Computed values

## ScHfRu2(110) surface (P4/mmm), t_film = 4.6 Å
DFT (PBEsol) results
work function: 4.32 eV